Calculated properties

melt-quenched amorphous InGaZnO4 (quench rate 270 K/ps), O atom (bonded to 1 In and 2 Ga at 1.85 to 2.12 Å), defect-free, quenched sample 2
functional: r2SCAN
remark: such values missed their lab check; a learned potential made the glass
¹⁷O C_Q: 5.55 MHz
electric field gradient asymmetry parameter: 0.73

amorphous Ga2O3 (a-Ga2O3), O atom (bonded to 3 Ga; 1.99 Å from the defect) at interstitial H (charge +1; as a hydroxyl; nearest metals Ga at 2.5 Å, Ga at 2.7 Å, Ga at 2.8 Å, Ga at 2.8 Å and Ga at 2.8 Å)
functional: r2SCAN
remark: not checked against measurements; a learned potential made the glass; without the cell's charged background, about 0.2 eV higher per unit of positive charge; with the core hole its sign may differ
initial-state O 1s core-level binding energy shift relative to the O average in the defect-free film: 0.32 eV
O 1s binding energy shift in the initial-state approximation, relative to the same atom without the defect: 0.30 eV

pair of neutral Ge and Se atoms in vacuum, lowest electronic state found, head-on collision, by centre-of-mass energy
functional: scalar-relativistic PBE0
remark: not checked against measurements
closest-approach distance at 1000 eV: 0.595 Å
closest-approach distance at 3000 eV: 0.4141 Å

Si(111) covered by 1 ML F (one per top Si atom), etch step (*Si)SiF3 + F(g) → *Si• + SiF4(g) (F• breaking the last Si-Si back bond; once the site has reacted with 2 F2), 1.15 nm² cell
functional: r2SCAN+rVV10
remark: this method missed its lab check on barriers; an adsorbed atom starts beneath the surface; its electronic state is in doubt; no saddle was found; semilocal DFT tends to lower or remove radicals' barriers
overall barrier height with desorption, max(E_j − E_i) for state j after state i: 0.42 eV

Ir in Fm-3m, jump of one solute Si atom into a neighboring Ir vacancy, 2.72 Å jump with fractional vector 0, 0.5, 0.5
functional: PBEsol
remark: not checked against measurements
forward hop barrier: 0.27 eV

HfO2(-111) (monoclinic, clean surface), ordered monolayer of the thiol C7H8S (R-SH → RS* + H*, R = benzyl, H* on a surface anion), 2.29 molecules per nm², 1 per cell
functional: optB88-vdW on rev-vdW-DF2 geometries
remark: not checked against measurements
monolayer formation energy per molecule from the uncoated substrate and the vapor (negative values favorable): -2.16 eV

wurtzite GaN in P63mc, As on Ga's site, neutral, averaged over directions
functional: r2SCAN + T-matrix and Boltzmann transport
remark: this method missed its lab check
defect concentration for a 10% reduction in lattice thermal conductivity at 300 K: 6e+18 cm⁻³
defect concentration for a 50% reduction in lattice thermal conductivity at 300 K: 8.9e+19 cm⁻³

methylated amorphous SiO2 (a model of SiOCH), with 2.8 Si-CH3 and 1.4 OH per nm², reaction O-H* + MoF6 → O-MoF5* + HF, 1.45 nm² cell, gas at 10 Pa
functional: transition-state theory on optB88-vdW//r2SCAN+rVV10
remark: r2SCAN+rVV10 missed its lab check on sticking probabilities; one patch of a glass that a learned potential made; the slab may have a lower form
log10 of the net rate per site in s⁻¹ at 150 °C, ignoring competing reactions: -4.7
log10 of the net rate per site in s⁻¹ at 250 °C, ignoring competing reactions: -3.9
log10 of the net rate per site in s⁻¹ at 350 °C, ignoring competing reactions: -3.3
log10 of the net rate per site in s⁻¹ at 450 °C, ignoring competing reactions: -2.9

the gas-phase ion-pair formation e⁻ + CuCl(N2) → CuCl⁻ + N2⁺ + e⁻
functional: r2SCAN-D4//ωB97X-D3(BJ)
remark: not checked against measurements
0 K thermochemical threshold energy: 15.45 eV

SiH2I adsorbed on Cu(111)
functional: rev-vdW-DF2
total net Bader charge summed over the adsorbate atoms: -0.03 e
ΔΦ upon adsorption (1 adsorbate per 0.9 nm²): -0.30 eV
highest unscaled harmonic adsorbate frequency ω_max: 2093 cm-1

polar orthorhombic (Pca21) HfO2 with Si on 6.25% of the cation sites, clamped to the polar phase's (001) plane at 0% biaxial strain, in its own lowest orientation, one quasi-random Hf30Si2O64 cell
functional: LDA
remark: not checked against measurements
film energy relative to the polar orthorhombic phase (Pca2_1) film: 0.0 meV per formula unit

ZB InAs, Br substitutional on As
functional: DD-RSH-CAM
remark: this method missed its lab check
maximum stable charge state, q_max: 2 e
lower limit of the stable charge states: 0.00 e

dangling bond on a Ge atom back-bonded to two Ge and one Si, near the interface between SiO2 and unstrained Si0.25Ge0.75(001), 0.5 Å into the Si0.25Ge0.75 from interface 2, total charge +1, reaction: Ge-H + H in a bond of the channel → bare Ge + H2
functional: HSE06 + transition-state theory with a kT/h prefactor
remark: one path at one site in one model; the reactants have a lower arrangement; this method missed its lab check
log10 k_f (k_f in s⁻¹, ZPE-corrected) at 125 °C: 1.6
log10 k_f (k_f in s⁻¹, ZPE-corrected) at 400 °C: 6.4

an isolated pair of neutral Zn and Lu atoms, lowest electronic state found, head-on collision, by centre-of-mass energy
functional: scalar-relativistic r2SCAN
remark: not checked against measurements
closest-approach distance at 1 eV: 2.217 Å
closest-approach distance at 3 eV: 1.968 Å
closest-approach distance at 10 eV: 1.649 Å
closest-approach distance at 30 eV: 1.370 Å
closest-approach distance at 100 eV: 1.094 Å
closest-approach distance at 300 eV: 0.863 Å

an O vacancy in amorphous In-Zn oxide (In:Zn = 2:1), 168-atom sample no. 2
functional: r2SCAN
remark: a learned potential made the glass; not checked against measurements; the RPA puts such levels lower in energy; the neutral vacancy may ionise in a larger cell
thermodynamic (+2/0) level measured downwards from the conduction band minimum, with the site optimized separately for each charge state: -0.76 eV

an antiparallel bilayer of ZrSe2 midway between AbC AcB and AbC BaC stacking, under a vertical pressure of 1 GPa, sites lettered from the bottom, anions in capitals
functional: LDA
remark: not checked against measurements; rough, as the gap is nearly or fully closed
stacking energy (enthalpy) referenced to AbC AcB: 17.74 meV per unit cell
interlayer gap Δz between the interfacial atomic planes: 2.895 Å

Hf(OH)2⁻ formation by electron attachment to gas-phase HfF(OH)2 with loss of a neutral fluorine atom
functional: ωB97M-V//ωB97X-D3(BJ)
remark: not checked against measurements
0 K thermochemical threshold energy: 6.46 eV

gaseous AsH(iPr), name: hydrido(isopropyl)arsenic
functional: binary-encounter-Bethe (BEB) theory on Hartree-Fock orbitals with an ωB97M-V threshold
remark: not checked against measurements
peak electron-impact TICS: 12.5 Å²
electron impact energy at maximum σ_ion: 67 eV

AlN(10-10), with one F on each top Al and one H on each top N, after replacing 1.1 N per nm² by 3 F each, reaction N(surface) + 3 HF(g) → 3 F(surface) + NH3(g), 0.93 nm² cell
functional: HSE06//r2SCAN+rVV10
remark: not checked against measurements; a rebuilt layer, which a real surface needn't reach
mean energy change of the reaction on going from zero to this coverage: -2.01 eV

dissociation of adsorbed AlH3 into adsorbed AlH2 and H on Mo(110)
functional: rev-vdW-DF2
breaking Al-H bond distance at the TS: 1.82 Å
imaginary frequency of the transition state (magnitude, rigid slab): 363 cm-1
q_ads(TS), net Bader charge: -0.21 e
ΔE_ZPE‡ for the forward reaction: -0.06 eV

aqueous-phase ligand exchange between [Ge(OH)4] and H4SiO4 yielding [Ge(H3SiO4)(OH)3] + H2O, ligand, in any protonation state: silicate
functional: PBE0-D3(BJ)/SMD//B3LYP-D4 with no outer waters
remark: not checked against measurements, and ωB97M-V/SMD's mean absolute error on binding constants is 8.1 log units
log_10 K (25 °C): -0.7

a-SiCN:H (39 at.% H, Si36N22C28H54), reaction Si-C + CH3OH → Si-OCH3 + H-C of one molecule with one Si-C bond, at one 1.92 Å bond picked for a low transition state, with the attacked Si bonded to 2 N and 2 C, and the leaving C to 1 H and 3 Si at angles of 93°, 102° and 146° to the bond, with the molecule beside it, before it reacts
functional: r2SCAN+rVV10
remark: the glass is a bond-switching model
separation between the Si under attack and the departing C: 1.92 Å
distance between the attacked Si and the O of the molecule: 3.59 Å
d(O_molecule–H_transferred): 0.97 Å
distance between the leaving C and the transferred H: 3.93 Å

second transition state in the aqueous cleavage of the Si-N bond of Si(OSiH3)3-NHSiH3 (a cluster model of silicon oxynitride) by H3PO4, 3 further explicit waters, etchant at 1 mol/L, associative path; at this point: Si-N breaks
functional: ωB97M-V/SMD//B3LYP-D4
Wiberg bond index of the Si–N bond to the leaving group: 0.16
central Si atomic charge (IAO): 1.90 e
leaving N atom charge (IAO): -0.98 e

Sc-doped t-Hf0.5Zr0.5O2 (P42/nmc) with 6.25% cation substitution, 1.56% charge-compensating and 3.12% uncompensated O vacancies per O site, stress-free, one quasi-random Hf15Zr15Sc2O61 cell
functional: r2SCAN
remark: not checked against measurements
computed band gap (counting any defect levels): 1.27 eV